When TaW8 (space group I4/mmm) is calculated with SevenNet-0 (machine-learned potential), the shear modulus (Hill average) is 31.69 GPa, the Young's modulus (Hill average) is 91.69 GPa, the elastic constant C11 is 342.1 GPa, the elastic constant C12 is 247.4 GPa, the elastic constant C13 is 259.1 GPa and the elastic constant C33 is 359.9 GPa.
When orthorhombic Au₂ZnSiSe₄ (space group Pmn2₁, #31) is calculated with PET-OMat-S+D3(BJ) (machine-learned potential), the shear modulus (Hill average) is 13.51 GPa, the Young's modulus (Hill average) is 36.36 GPa, the highest zone-centre vibration of the computed cell is 420.1 cm⁻¹, the Poisson's ratio (Hill average) is 0.346, the longitudinal speed of sound in a polycrystal is 2.834 km/s and the transverse speed of sound in a polycrystal is 1.377 km/s.
When tetragonal Fr₄TlBr₅ (space group I4, #79) is calculated with GGA-PBEsol, the shear modulus (Hill average) is 5.20 GPa, the Young's modulus (Hill average) is 13.68 GPa, the elastic constant C11 is 26.91 GPa, the elastic constant C12 is 7.49 GPa and the elastic constant C13 is 4.04 GPa.
We ran SevenNet-0 (machine-learned potential) on orthorhombic VCr₃Rh₂₀ (space group Fmm2, #42) and found that its shear modulus (Hill average) is 51.29 GPa, its Young's modulus (Hill average) is 143.7 GPa, its highest zone-centre vibration of the computed cell is 224.6 cm⁻¹, its energy of mixing from CrRh5 and VRh5 in the P-62m structure is 3.286 meV/atom, its Poisson's ratio (Hill average) is 0.401 and its longitudinal speed of sound in a polycrystal is 5.259 km/s.
When tetragonal NbNi₂Al₃ (space group P4/mmm, #123) is calculated with PET-OMat-S (machine-learned potential), the shear modulus (Hill average) is 81.64 GPa, the Young's modulus (Hill average) is 208.4 GPa, the elastic constant C11 is 258.6 GPa, the elastic constant C12 is 89.15 GPa, the elastic constant C13 is 126.0 GPa and the elastic constant C33 is 200.5 GPa.
We ran PET-OMat-S (machine-learned potential) on triclinic Pd₁₀SeS (space group P1̄, #2) and found that its shear modulus (Hill average) is 34.17 GPa, its Young's modulus (Hill average) is 94.82 GPa, its highest zone-centre vibration of the computed cell is 297.2 cm⁻¹, its Poisson's ratio (Hill average) is 0.387, its longitudinal speed of sound in a polycrystal is 4.197 km/s and its transverse speed of sound in a polycrystal is 1.799 km/s.
We ran MACE-MPA-0 (machine-learned potential) on tetragonal CaMnFeSi₂ (space group I4̄m2, #119) and found that its shear modulus (Hill average) is 56.44 GPa, its Young's modulus (Hill average) is 140.9 GPa, its elastic constant C11 is 150.2 GPa, its elastic constant C12 is 61.48 GPa, its elastic constant C13 is 64.58 GPa and its elastic constant C33 is 158.6 GPa.
We ran GGA-PBEsol on Li3Al2GaS6 (space group Cm) and found that its shear modulus (Hill average) is 15.21 GPa, its Young's modulus (Hill average) is 42.25 GPa, its highest zone-centre vibration of the computed cell is 480.7 cm⁻¹, its energy of mixing from LiAlS2 and LiGaS2 in the R3m structure is 0.655 meV/atom, its Poisson's ratio (Hill average) is 0.388 and its longitudinal speed of sound in a polycrystal is 5.581 km/s.